- methyl-functionalized amorphous SiO₂ (model of SiOCH) with 2.8 Si-CH₃/nm² and 1.4 OH/nm², reaction phenol → OPh* + H* (by O-H scission, opening one of the surface's Si-O bonds), cell footprint 1.45 nm²: HSE06-D3(BJ)//r2SCAN+rVV10 (remark: not checked against measurements; one patch of a glass that a learned potential made; the slab may have a lower form) reaction energy from the separated reactants to the adsorbed products -0.91 eV
- the reaction Si(CH3)(OC(CH3)(CHC(CH3)(O)))* → SiOC(CH3)(CHC(CH3)(O))* + CH3* on Ru(0001): optB88-vdW//rev-vdW-DF2 (remark: not checked against measurements) surface reaction energy ΔE, each adsorbate in its own cell 0.49 eV